First-principles data

r²SCAN+rVV10 gives non-crystalline Al–O (40 at.% Al and 60 at.% O) (remark: a learned potential made the glass) a Cahill-Pohl minimum thermal conductivity at 300 K of 1.4 W/(m K), a Cahill-Pohl minimum thermal conductivity at high temperature of 1.9 W/(m K), a longitudinal speed of sound of 8.15 km/s and a transverse speed of sound of 4.42 km/s.
r2SCAN meta-GGA predicts that amorphous Ge39Ga30Se31 (remark: a learned potential made the glass) has a static dielectric constant of 18.034.
r²SCAN+rVV10 predicts that non-crystalline SiYOxNy (Si:Y = 91:9, O:N = 83:17) (remark: a learned potential made the glass) has a harmonic heat capacity (500 K) of 0.891 J/(g K) and a harmonic heat capacity (600 K) of 0.950 J/(g K).
r²SCAN+rVV10 gives non-crystalline Si₀.₆₇Al₀.₂₆P₀.₀₇O₁.₉₀₅ (remark: a learned potential made the glass) a density of 2.221 g/cm³, a Young's modulus of 68.369 GPa, a mean coordination of the cations of 4.014, a mean bond length of 1.646 Å and a formation energy of -2.950 eV/atom.
r2SCAN meta-GGA predicts that non-crystalline Ge₀.₃₉Te₀.₃₉Se₀.₂₂ (remark: a learned potential made the glass) has a static dielectric constant of 19.683.
r²SCAN+rVV10 gives amorphous Ta46Ti38Ge16 oxide (remark: a learned potential made the glass) a density of 5.76 g/cm³.
r²SCAN+rVV10 predicts that amorphous Zr39Hf35Ti17La9 oxide (remark: a learned potential made the glass; this method failed its lab check; its conductivities tend to be low) has a Allen-Feldman thermal conductivity at 300 K of 0.895 W/(m K) and a thermal diffusivity at 300 K of 0.357 mm²/s.
r²SCAN+rVV10 gives non-crystalline Si₀.₈Al₀.₂O₁.₉ (remark: a learned potential made the glass) a density of 2.31 g/cm³.
r2SCAN meta-GGA predicts that non-crystalline Si₀.₇₇Al₀.₁₄Mg₀.₀₉O₁.₈₄ (remark: a learned potential made the glass) has a static dielectric constant of 4.647.
r²SCAN+rVV10 gives amorphous Si58Zn27La15 oxide (remark: a learned potential made the glass) a density of 3.771 g/cm³, a Young's modulus of 76.785 GPa, a mean coordination of the cations of 4.511, a mean bond length of 1.925 Å and a formation energy of -2.826 eV/atom.
r²SCAN+rVV10 gives non-crystalline Ag₀.₂₃Sb₀.₂₃Te₀.₂₇Se₀.₂₇ (remark: a learned potential made the glass; its conductivities tend to be high) a Cahill-Pohl minimum thermal conductivity at 300 K of 0.30 W/(m K), a Cahill-Pohl minimum thermal conductivity at high temperature of 0.30 W/(m K), a longitudinal speed of sound of 2.52 km/s and a transverse speed of sound of 1.27 km/s.
r²SCAN+rVV10 predicts that amorphous Sn40In28Al25Ga7 oxide (remark: a learned potential made the glass) has a mean Born charge (Al) of 2.91 e, a mean Born charge (Ga) of 2.99 e, a mean Born charge (In) of 3.33 e, a mean Born charge (O) of -2.04 e and a mean Born charge (Sn) of 4.01 e.